Task: estimate the r2SCAN+rVV10 result for cubic Fe(100) on top of tetragonal SrNb<sub>4</sub>O<sub>6</sub>(001).
Answer: work of separation 2.55 J/m², shortest distance across 1.98 Å and contact potential 0.716 eV

Task: estimate the r2SCAN+rVV10 result for Pd(001)/Ga<sub>2</sub>O<sub>3</sub>(0001) (corundum type) (remark: this method failed a lab check: a work of adhesion's change between two substrates).
Answer: work of separation 1.49 J/m², work of adhesion (at most twice the metal's surface energy) 1.49 J/m² and contact angle 107 degrees

Task: estimate the r2SCAN+rVV10 result for orthorhombic NiSb<sub>2</sub>(110) on top of cubic Ir(110).
Answer: work of separation 3.93 J/m², shortest distance across 2.56 Å and contact potential -0.360 eV

Task: estimate the r2SCAN+rVV10 result for orthorhombic MoO<sub>3</sub>(100) on top of orthorhombic RuAl<sub>2</sub>(001).
Answer: work of separation 1.17 J/m², shortest distance across 1.80 Å and interface dipole 1.86 eV

Task: estimate the r2SCAN+rVV10 result for monoclinic Te<sub>2</sub>O<sub>5</sub>(001) on top of tetragonal KAgO(110).
Answer: work of separation 0.430 J/m² and shortest distance across 2.48 Å

Q: What does r2SCAN+rVV10 give for Pb(111)/X1 oxyorthosilicate-structured La<sub>2</sub>SiO<sub>5</sub>(100) (remark: this method failed a lab check: a work of adhesion's change between two substrates)?
A: The work of separation is 0.610 J/m², the work of adhesion (at most twice the metal's surface energy) is 0.605 J/m² and the contact angle is 72.5 degrees.

Task: estimate the r2SCAN+rVV10 result for P63/mmc Ho(10-11) on F-43m BAs(110) (remark: this method failed a lab check: work of separation).
Answer: work of separation 2.97 J/m²

Q: What does r2SCAN+rVV10 give for trigonal CaSb<sub>2</sub>O<sub>6</sub>(10-12) on top of tetragonal SrMoO<sub>4</sub>(001), lattice match 2?
A: The work of separation is 0.994 J/m², the shortest distance across is 2.06 Å and the interface dipole is 0.658 eV.

Q: What does r2SCAN+rVV10 give for cubic Si(110) on top of tetragonal Ba<sub>4</sub>Sb<sub>2</sub>O(001), lattice match 2?
A: The work of separation is 0.878 J/m², the shortest distance across is 2.78 Å and the interface dipole is 2.46 eV.

Task: estimate the r2SCAN+rVV10 result for I4/mcm Ta2Ni(211) on Fm-3m NbN(100).
Answer: work of separation 3.51 J/m², shortest distance across 2.09 Å and contact potential 1.10 eV

Q: What does r2SCAN+rVV10 give for tetragonal TaMoN(001) on top of cubic Cu(111)?
A: The work of separation is 2.06 J/m², the shortest distance across is 2.24 Å and the contact potential is -2.26 eV.

Q: What does r2SCAN+rVV10 give for monoclinic Ga<sub>2</sub>O<sub>3</sub>(100) on top of cubic GaAs(110)?
A: The work of separation is 0.336 J/m², the shortest distance across is 3.00 Å and the interface dipole is 0.521 eV.

Task: estimate the r2SCAN+rVV10 result for Bi(0001)/anti-anatase-structured Mo<sub>2</sub>N(001).
Answer: work of separation 1.21 J/m², contact angle 0 degrees and spacing 2.44 Å

Task: estimate the r2SCAN+rVV10 result for cubic Pt(110) on top of cubic V<sub>3</sub>Sb(110).
Answer: work of separation 7.00 J/m², shortest distance across 2.37 Å and contact potential 1.59 eV

Task: estimate the r2SCAN+rVV10 result for hexagonal Zr(0001) on top of monoclinic HfS<sub>3</sub>(001) (remark: this method failed a lab check: work of separation).
Answer: work of separation 2.95 J/m²

Q: What does r2SCAN+rVV10 give for Cmc21 Sr2Nb2O7(010) on F-43m AlP(110)?
A: The work of separation is 1.43 J/m², the shortest distance across is 1.88 Å and the interface dipole is -1.87 eV.

Q: What does r2SCAN+rVV10 give for tetragonal ZrO<sub>2</sub>(001) on top of rhombohedral BaTiF<sub>6</sub>(10-10)?
A: The work of separation is 1.17 J/m², the shortest distance across is 1.92 Å and the interface dipole is 0.253 eV.

Q: What does r2SCAN+rVV10 give for tetragonal SrMoO<sub>4</sub>(101) on top of hexagonal ZnO(10-10), lattice match 2?
A: The work of separation is 0.943 J/m², the shortest distance across is 2.01 Å and the interface dipole is -1.57 eV.

Q: What does r2SCAN+rVV10 give for Fm-3m CdF2(110) on Pm-3m SrTiO3(110), fit 2?
A: The work of separation is 1.48 J/m², the shortest distance across is 2.03 Å and the interface dipole is -1.26 eV.

Q: What does r2SCAN+rVV10 give for rhombohedral ZnPtF<sub>6</sub>(01-12) on top of tetragonal SnO<sub>2</sub>(100)?
A: The work of separation is 0.705 J/m², the shortest distance across is 1.96 Å and the interface dipole is 0.628 eV.

Task: estimate the r2SCAN+rVV10 result for cubic Na(111) on top of trigonal Ti<sub>6</sub>O(0001).
Answer: work of separation 1.30 J/m², shortest distance across 3.03 Å and contact potential -2.00 eV

Task: estimate the r2SCAN+rVV10 result for Pm-3m KHgF3(110) on I-42d CuInS2(110).
Answer: work of separation 1.02 J/m², shortest distance across 2.06 Å and interface dipole -0.0872 eV

Task: estimate the r2SCAN+rVV10 result for cubic NbFeSb(100) on top of tetragonal Cu<sub>2</sub>ZnGeTe<sub>4</sub>(001).
Answer: work of separation 2.61 J/m² and shortest distance across 2.34 Å

Q: What does r2SCAN+rVV10 give for a film of hexagonal LiO(0001) on hexagonal BaNiO3(10-10)?
A: The work of separation is 1.46 J/m², the shortest distance across is 1.79 Å and the interface dipole is 0.407 eV.